Calculated properties

formula  space group  system  theory  average screening contribution to the Cs 3d5/2 shift [eV]
CsLiF2  C2/c  element: Cs  r2SCAN  1.84